First-principles data

* W2Mo3S9Se, nitrogen incorporated on the sulfur sublattice (site 8 of 9) in a sheet, 5.56% N: r2SCAN+D3(BJ)-ATM (remark: doubtful) work function 5.57 eV
* tetragonal NpOI (P4/nmm), freestanding sheet, 3 layers: r2SCAN+D3(BJ) (remark: doubtful) work function 3.84 eV
* W4Mo (I4/m), (100) surface, 10.6 Å film: r²SCAN work function 4.25 eV
* rhombohedral La6Al7 (R-3m), (10-11) surface plane, 5.0 Å film: GGA-PBEsol work function 2.85 eV